First-principles data

- H2/Mo(110): rev-vdW-DF2 nearest-neighbour H_ads–Mo_surf distance 1.90 Å, H–H bond length in the adsorbate 0.87 Å
- CH3CH2CH3 adsorbed on Mo/Si-terminated tetragonal MoSi2(110): rev-vdW-DF2 nearest-neighbour H_ads–Mo_surf distance 2.08 Å, C–C bond length in the adsorbate 1.52 Å